Simulation summary

compound, space group, case, method, remark, result
amorphous TiO2, -, "reaction Ti-O + HCl → Ti-Cl + H-O of one molecule with one Ti-O bond, at one 2.03 Å bond picked as typical, with the attacked Ti bonded to 6 O, and the leaving O to 3 Ti at angles of 107° and 118° to the bond", PBE0-D3(BJ) on r2SCAN+rVV10 geometries, a learned potential made the glass; the molecule splits at another bond first, calculated cell bandgap at the Γ point after the reaction 4.69 eV
amorphous InGaZnO4 with 6.9 OH per nm², -, "reaction O-H* + InMe2(dmp) → O-InMe(dmp)* + CH4 (first ligand exchange; dmp = 3-dimethylaminopropyl), 1.16 nm² cell", transition-state theory on rev-vdW-DF2//r2SCAN+rVV10, r2SCAN+rVV10 missed its lab check on barriers; one patch of a glass that a learned potential made, log_10 k(100 °C) for barrier crossing by the adsorbed reactant (k in s⁻¹) 5.5; log_10 k(200 °C) for barrier crossing by the adsorbed reactant (k in s⁻¹) 6.9; log_10 k(300 °C) for barrier crossing by the adsorbed reactant (k in s⁻¹) 7.8; log_10 k(400 °C) for barrier crossing by the adsorbed reactant (k in s⁻¹) 8.4
"single Ni adatom on bare CoSi2(111), ending in a Si-Co-Si trilayer", -, -, transition-state theory on RPBE with r2SCAN+rVV10's prefactor, the same calculation in r2SCAN+rVV10 missed its lab check on barriers, adatom hop rate per path along the easy diffusion direction at 25 °C 1.2e-14 s⁻¹; adatom hop rate per path along the easy diffusion direction at 100 °C 3.3e-09 s⁻¹; adatom hop rate per path along the easy diffusion direction at 250 °C 0.0051 s⁻¹; adatom hop rate per path along the easy diffusion direction at 400 °C 14 s⁻¹
gaseous Ni(OH)(hfac), -, name: (hexafluoroacetylacetonato)(hydroxo)nickel, B2GP-PLYP-D3(BJ)//ωB97X-D3(BJ), not checked against measurements; a ground state's spin is unsure, adiabatic IE 9.90 eV
one adsorbed Ag atom on an V(110) substrate, -, -, transition-state theory on RPBE with PBEsol's prefactor, the same calculation in r2SCAN+rVV10 missed its lab check on barriers; the slab's magnetism may be an artefact, adatom hop rate per path along the easy diffusion direction at 25 °C 2.4e+09 s⁻¹; adatom hop rate per path along the easy diffusion direction at 100 °C 8.3e+09 s⁻¹; adatom hop rate per path along the easy diffusion direction at 250 °C 3.5e+10 s⁻¹
gaseous SnCl3(hfac), -, name: trichloro(hexafluoroacetylacetonato)tin, ωB97M-V//ωB97X-D3(BJ), -, C 2p contribution to the orbital from which the electron is removed in vertical ionisation 54 %; O 2p contribution to the orbital from which the electron is removed in vertical ionisation 37 %; Cl 3p contribution to the orbital from which the electron is removed in vertical ionisation 5 %; rms radius of the hole orbital for vertical ionization 1.9 Å
PtAl2, "Fm-3m, #225", "Si(Al), rich limits set by the pure elements or spontaneous vacancies, ignoring other compounds", r2SCAN meta-GGA, not checked against measurements, "solution energy of Si under Pt-rich conditions, relative to bulk Si -0.96 eV; solution energy of Si under Al-rich conditions, relative to bulk Si 0.49 eV"
cubic Y2O3, -, "Ge(Y)–Ge(Y) complex, charge -2, on the Y site with 6 O at 2.25 to 2.33 Å and the Y site with 6 O at 2.28 Å, atom: O with 1 Ge at 1.86 Å and 2 Y at 2.18 to 2.44 Å, 1.9 Å from the defect", r2SCAN meta-GGA, -, O Bader charge q (ground state) -1.40 e; defect-induced change in the Bader charge on oxygen 0.07 e
RhSi, "Pnma, #62", "vacancy-assisted chromium migration, on Rh's site, paired with a vacancy of Rh, axes b < a < c, rich limits set by the pure elements or spontaneous vacancies, ignoring other compounds", r2SCAN meta-GGA, this method missed its lab check; an upper bound; diffusion in real samples may be far faster, activation energy for diffusion including vacancy formation in the rhodium-rich limit 5.85 eV; activation energy for diffusion including vacancy formation in the silicon-rich limit 4.15 eV
monoclinic ZrO2, -, "Hf(Zr)–C(O) complex, charge +3, spin 1/2, on the O site with 3 Zr at a mean 2.09 Å, about C1 symmetry, nucleus: O with 3 Zr at 2.14 to 2.20 Å and 1 Hf at 2.30 Å, 2.54 Å from the atom with the most spin", r2SCAN on HSE06 geometries, -, e²qQ/h for ¹⁷O -1.02 MHz; site spin magnetisation (Voronoi-cell integration) 0.024 electrons
ligand exchange [TeO(OH)2(H2O)] + C6H6O2 → [Te(C6H4O2)(OH)2] + 2 H2O in water, -, "ligand, in any protonation state: catecholate", ωB97M-V/SMD//B3LYP-D4 with no outer waters, "not checked against measurements, and ωB97M-V/SMD's mean absolute error on binding constants is 9.3 log units", log K at 25 °C 4.3; ΔrG° at 25 °C -24.7 kJ/mol
interstitial O in a stack of amorphous HfO2 between Ru(0001) electrodes, -, "3.0 Å from the electrode's outer plane at interface 1, 10.5×10¹³ per cm²", LAK, one site in one model; includes another atom's leaving its site; far spins add noise; only one void was searched; not checked against measurements, "E^f at EF of the metal electrode, vs. O2 molecules -1.72 eV"